Task: estimate the DFT-PBE result for an atomically thin sheet of Mo2ZrO8 (+1% biaxial strain in its plane).
Answer: strain energy 1.072 meV per atom and average in-plane stress σ2D (+ tensile, − compressive) 0.815 N/m

Q: What does DFT-PBEsol give for SiWO5 (I4mm) (at 20 GPa) (remark: doubtful)?
A: The d_min(Si–first shell) is 1.635 Å.

Task: estimate the DFT (LDA) result for Cu2AgPt (Pmm2).
Answer: density of states N(E) averaged over approximately EF ± 0.2 eV 0.356 states/eV per atom and ⟨vF⟩ 6.751 10⁵ m/s

Task: estimate the DFT-PBE result for AlGa2P3 (I-4m2) (on the lattice of Ga2AlAs3).
Answer: elastic modulus C33 86.45 GPa, elastic modulus C44 50.07 GPa, Poisson's ratio νH in the Hill approximation 0.119, longitudinal sound speed in the polycrystalline material 5.712 km s⁻¹, speed of sound (shear waves, polycrystal) 3.758 km s⁻¹ and θD from elastic constants 426.5 K